First-principles data

* Cs₃ZrTeBr₅ (Cmmm, no. 65): r²SCAN+rVV10 magnetic moment 0.0 Bohr magnetons per atom